DFT results

[hybrid DFT (HSE06)] Cu2Zn3 [R-3m]: formation energy = -0.1 eV/atom [measured: Cu2Zn3 (phase not stated): formation enthalpy = -16 kcal/mol (298 K)]
[hybrid DFT (HSE06)] AlBAsSb [Pmm2, no. 25] (remark: doubtful: it includes the strain energy of another functional's geometry): formation energy = 0.1 eV/atom
[hybrid DFT (HSE06)] ordered Sn0.125Ge0.125Si0.75 [Cm, no. 8]: formation energy = 0.1 eV/atom
[DFT-LDA] Mo2NiB2 [Immm] (remark: doubtful: it includes the strain energy of another functional's geometry): formation energy = -0.5 eV/atom